Simulation summary

r²SCAN+rVV10 run on RbTlAgCl₃ (No. 11) finished: electron effective mass = 0.86 m_e
r²SCAN run on YThAl₆ (No. 187) finished: reflectance (450 nm) = 63 %, reflectance (550 nm) = 71 %, reflectance (633 nm) = 65 %, reflectance (650 nm) = 65 %
r²SCAN+rVV10 run on KAm₂Cl₆ (No. 162) finished: states at Fermi level with spin-orbit coupling = 1.14 per eV per atom
r²SCAN run on MnNiRh2 (P4/mmm) finished: states at the Fermi level per eV per atom of its element (Mn 3d) = 0.38, states at the Fermi level per eV per atom of its element (Ni 3d) = 0.91, states at the Fermi level per eV per atom of its element (Rh 4d) = 0.97
r²SCAN run on Sc₂ZrP₃ (No. 62) finished: mean Bader basin volume (Sc) = 10.5 Å³, mean Bader basin volume (Zr) = 13.5 Å³, mean Bader basin volume (P) = 25.8 Å³
r²SCAN+U run on AcRhPuO₆ (No. 149) finished: other spins edge below the valence band top = 0.30 eV, other spins edge above the conduction band bottom = 0.91 eV
r²SCAN run on Hf₂Ni₁₂Si₇ (No. 147) finished: states at Fermi level with spin-orbit coupling = 0.51 per eV per atom, cohesive energy with spin-orbit coupling = 5.36 eV/atom
r²SCAN run on Sr₃H₅At (No. 63) finished: distance to the next valence band = 0.36 eV
r²SCAN+rVV10 run on C₁₀H₂₀N₂O₂ (No. 2) finished: hole mass (at 3° from b) = 6.2 m_e
r²SCAN+rVV10 run on Ba₄AuBi₂ (No. 166) finished: interband ε2 (0.5 eV) = 12, interband ε2 (0.75 eV) = 9.4, interband ε2 (1 eV) = 5.3, interband ε2 (1.25 eV) = 3.6, interband ε2 (1.5 eV) = 4.4, interband ε2 (2 eV) = 6.8
r²SCAN+rVV10 shifted to the HSE06 gap run on SrTa₂S₆ (No. 12) finished: refractive index at long wavelengths = 2.72, electronic permittivity = 7.42, refractive index at 589 nm = 3.23, birefringence at long wavelengths = 0.203, birefringence at 589 nm = 0.433, onset of direct absorption at 1 per μm = 2.20 eV
r²SCAN run on Sr₂Bi₂O₅ (No. 11) finished: bulk over shear modulus = 1.76, longitudinal sound speed = 3.66 km/s, transverse sound speed = 2.08 km/s, mean sound speed = 2.31 km/s, Debye temperature = 258 K, minimum lattice thermal conductivity = 0.61 W/(m K)